Calculations on an In atom (with a share of the trapped electrons; neighbours O at 2.10, 2.23, 2.31, 2.43 and 2.45 Å; nearest metal In at 2.81 Å; 2.02 Å from the defect) at an O vacancy (charge 0; the missing O was bonded to 3 In and 1 Ga; nearest metals In at 2.0 Å, Ga at 2.0 Å, In at 2.2 Å, In at 2.5 Å and Zn at 3.5 Å) in low-density amorphous InGaZnO<sub>4</sub> (4.75 g/cm³) with r²SCAN ΔSCF (remark: not checked against measurements; a learned potential made the glass) yield an E<sub>B</sub>(In 3d) − ⟨E<sub>B</sub>(In 3d, defect-free film)⟩ of -0.34 eV.
Calculations on an In atom (neighbours O at 2.07, 2.08, 2.16 and 2.27 Å; H at 1.89 Å; nearest metal Ga at 2.95 Å; 1.89 Å from the defect) at interstitial H (charge -1; as H on metal; nearest metals In at 1.9 Å, In at 2.0 Å, Ga at 2.6 Å, In at 2.9 Å and Ga at 3.4 Å) in amorphous ternary oxide containing indium and gallium in a mole ratio of 1 to 1 with r²SCAN ΔSCF (remark: not checked against measurements; a learned potential made the glass; usually not the lowest form at this charge; includes a lasting rearrangement of the glass; without the cell's charged background, about 0.2 eV higher per unit of positive charge) yield an E<sub>B</sub>(In 3d) − ⟨E<sub>B</sub>(In 3d, defect-free film)⟩ of 0.15 eV.
Calculations on a metal with a share of the trapped electrons at an O vacancy (charge 0) in amorphous 3:2:1 indium-gallium-zinc oxide with r²SCAN ΔSCF (remark: not checked against measurements; a learned potential made the glass; some sites may ionize in a larger cell; some sites aren't minima in HSE06) yield an average In 3d chemical shift at 9 indium sites from the mean indium binding energy in the defect-free film of -0.44 eV, a ΔE<sub>B</sub>(In 3d) relative to the In average in the defect-free film (minimum of 9 In sites) of -1.03 eV, an In 3d chemical shift with respect to the average In 3d binding energy in the defect-free film, highest of 9 sites where that atom is indium of 0.22 eV and an In 3d ΔBE spread (1σ over the 9 selected sites that are In) of 0.35 eV.
With r²SCAN ΔSCF, we obtain for an In atom (with a share of the trapped electrons; neighbours O at 2.12, 2.15, 2.20 and 2.25 Å; nearest metal Ga at 2.64 Å; 2.21 Å from the defect) at an O vacancy (charge 0; the missing O was bonded to 3 In and 1 Ga; nearest metals Ga at 1.7 Å, In at 2.2 Å, In at 2.5 Å, In at 2.6 Å and Zn at 3.1 Å) in amorphous 1:3:2 indium-gallium-zinc oxide (remark: not checked against measurements; a learned potential made the glass) an E<sub>B</sub>(In 3d) − ⟨E<sub>B</sub>(In 3d, defect-free film)⟩ of -0.41 eV.
With r²SCAN ΔSCF, we obtain for an In atom (neighbours O at 2.05, 2.15, 2.16 and 2.30 Å; H at 1.85 Å; nearest metal In at 3.22 Å; 1.85 Å from the defect) at an O vacancy holding two H (charge 0; as two H on metals; the missing O was bonded to 2 In, 1 Ga and 1 Zn; nearest metals In at 2.1 Å, In at 2.1 Å, Ga at 2.3 Å, Zn at 2.8 Å and Ga at 3.3 Å) in amorphous 3:1:2 indium-gallium-zinc oxide (remark: not checked against measurements; a learned potential made the glass; includes a lasting rearrangement of the glass) an E<sub>B</sub>(In 3d) − ⟨E<sub>B</sub>(In 3d, defect-free film)⟩ of 0.10 eV.
With r²SCAN ΔSCF, we obtain for an In atom (neighbours O at 2.14, 2.17, 2.25, 2.32 and 2.41 Å; H at 1.81 Å; nearest metal Zn at 3.06 Å; 1.81 Å from the defect) at an O vacancy holding two H (charge 0; as two H on metals; the missing O was bonded to 4 In; nearest metals In at 2.1 Å, In at 2.2 Å, In at 2.2 Å, In at 2.3 Å and Zn at 3.5 Å) in amorphous In-Zn oxide (In:Zn = 1:1) (remark: not checked against measurements; a learned potential made the glass) an E<sub>B</sub>(In 3d) − ⟨E<sub>B</sub>(In 3d, defect-free film)⟩ of -0.09 eV.
With r²SCAN ΔSCF on HSE06 geometries, we obtain for an In atom (bonded to 5 O at 2.06 to 2.24 Å; 2.6 Å from the defect's centre; 4.1 Å into the amorphous InGaZnO4 from the interface) at an O vacancy (charge +2; 6.5 Å into the amorphous InGaZnO4 from the interface) in a stack of a-HfO<sub>2</sub> on a-InGaZnO<sub>4</sub> (remark: atoms' shifts narrowly missed their lab check; one small model of the interface) a core-level shift (CLS) of In 3d from its mean binding energy inside the pristine (defect-free) amorphous InGaZnO<sub>4</sub> of 0.60 eV.
Calculations on an oxygen divacancy (VO–VO) in bixbyite diindium trioxide [No. 206] (charge +2, atom: In with 4 O at 2.22 to 2.29 Å, 2.0 Å from the defect) with HSE06 ΔSCF on r²SCAN geometries (remark: such values missed their lab check, which had only other elements) yield an In 3d BE shift referenced to the same crystallographic site in the pristine host of 0.34 eV and a ΔE<sub>B</sub>(In 3d) relative to the perfect-crystal In site average of 0.35 eV.
With r²SCAN ΔSCF, we obtain for an In atom (with a share of the trapped electrons; neighbours O at 2.07, 2.09, 2.13 and 2.61 Å; nearest metal In at 2.75 Å; 3.02 Å from the defect) at interstitial H (charge -1; as a hydroxyl; nearest metals In at 2.6 Å, In at 2.7 Å, In at 3.0 Å, Zn at 3.0 Å and In at 3.2 Å) in amorphous 4:2:3 indium-gallium-zinc oxide (remark: not checked against measurements; a learned potential made the glass; metals trap two of the electrons, and in HSE06 such forms are almost never as stable as charge +1; without the cell's charged background, about 0.2 eV higher per unit of positive charge) an E<sub>B</sub>(In 3d) − ⟨E<sub>B</sub>(In 3d, defect-free film)⟩ of -0.53 eV.
Calculations on an In atom (bonded to 4 O at 2.06 to 2.20 Å and 1 N at 2.20 Å; bonded to the added N; 3.1 Å into the amorphous In3GaZn2O8 from the interface) at N on O's site with added H (charge 0; 2.4 Å into the amorphous In3GaZn2O8 from the interface) in a stack of a-HfO<sub>2</sub> on a-In<sub>3</sub>GaZn<sub>2</sub>O<sub>8</sub> with PBEsol ΔSCF on HSE06 geometries (remark: atoms' shifts narrowly missed their lab check; one small model of the interface; a lower structure may be missing) yield an In 3d CLS vs. the same atom with the defect absent of -0.14 eV, a contribution of initial-state effects to the indium 3d XPS shift compared with the same atom without the defect of -0.08 eV and a final-state component of the In 3d CLS vs. the same atom in the defect-free cell of -0.06 eV.
With r²SCAN ΔSCF, we obtain for an In atom (neighbours O at 2.03, 2.12, 2.14, 2.16, 2.26 and 2.59 Å; nearest metal Ga at 3.24 Å; 2.59 Å from the defect) at interstitial H (charge +1; as a hydroxyl; nearest metals In at 2.5 Å, Ga at 2.5 Å, In at 2.6 Å, Ga at 3.0 Å and Ga at 3.0 Å) in amorphous 1:2:1 indium-gallium-zinc oxide (remark: not checked against measurements; a learned potential made the glass; includes a lasting rearrangement of the glass; without the cell's charged background, about 0.2 eV higher per unit of positive charge) an E<sub>B</sub>(In 3d) − ⟨E<sub>B</sub>(In 3d, defect-free film)⟩ of 0.10 eV.
With HSE06 ΔSCF on r²SCAN geometries, we obtain for an In atom (neighbours O at 2.06, 2.08, 2.12, 2.12 and 2.62 Å; nearest metal Zn at 3.00 Å; 2.59 Å from the defect) at an O vacancy (charge +2; the missing O was bonded to 2 In and 1 Zn; nearest metals In at 2.6 Å, In at 2.6 Å, Zn at 2.9 Å, Ga at 3.1 Å and In at 3.5 Å) in amorphous In-Ga-Zn oxide (In:Ga:Zn = 3:1:1) (remark: not checked against measurements; a learned potential made the glass; includes a lasting rearrangement of the glass; without the cell's charged background, about 0.2 eV higher per unit of positive charge) an E<sub>B</sub>(In 3d) − ⟨E<sub>B</sub>(In 3d, defect-free film)⟩ of 0.10 eV.
Calculations on an In atom (with a share of the trapped electrons; neighbours O at 2.15, 2.18 and 2.18 Å; nearest metal In at 3.07 Å; 2.86 Å from the defect) at interstitial H (charge -1; as a hydroxyl; nearest metals Zn at 2.4 Å, Zn at 2.5 Å, In at 2.5 Å, Zn at 2.5 Å and In at 2.9 Å) in amorphous 5:1:6 indium-gallium-zinc oxide with r²SCAN ΔSCF (remark: not checked against measurements; a learned potential made the glass; metals trap two of the electrons, and in HSE06 such forms are almost never as stable as charge +1; includes a lasting rearrangement of the glass; without the cell's charged background, about 0.2 eV higher per unit of positive charge) yield an E<sub>B</sub>(In 3d) − ⟨E<sub>B</sub>(In 3d, defect-free film)⟩ of -0.43 eV.
With LAK ΔSCF on r²SCAN geometries, we obtain for an In atom (neighbours O at 2.07, 2.09, 2.18 and 2.31 Å; H at 1.91 Å; nearest metal In at 3.33 Å; 1.91 Å from the defect) at interstitial H (charge -1; as H on metal; nearest metals In at 1.9 Å, In at 2.0 Å, Ga at 2.8 Å, In at 3.0 Å and In at 3.1 Å) in amorphous 4:1:1 indium-gallium-zinc oxide (remark: not checked against measurements; a learned potential made the glass; usually not the lowest form at this charge; without the cell's charged background, about 0.2 eV higher per unit of positive charge) an E<sub>B</sub>(In 3d) − ⟨E<sub>B</sub>(In 3d, defect-free film)⟩ of -0.25 eV.
With HSE06 ΔSCF on r²SCAN geometries, we obtain for an In atom (neighbours O at 2.05, 2.12, 2.16, 2.18 and 2.23 Å; nearest metal Ga at 2.99 Å) in amorphous ternary oxide containing indium and gallium in a mole ratio of 3 to 1 (defect-free, quenched sample 1) (remark: not checked against measurements; a learned potential made the glass) an E<sub>B</sub>(In 3d) − ⟨E<sub>B</sub>(In 3d, defect-free film)⟩ of 0.16 eV.
With HSE06 ΔSCF on r²SCAN geometries, we obtain for an As self-interstitial (As<sub>i</sub>) in CuAu-I ordered InGaAs<sub>2</sub> (In and Ga in alternate (001) planes (the real alloy is mostly random), charge +1, atom: In with 4 As at 2.63 to 2.69 Å, 4.1 Å from the defect) (remark: such values missed their lab check, which had only other elements; one k-point can split like atoms by about 0.3 eV) a change in indium 3d binding energy from its perfect-crystal value of 0.34 eV.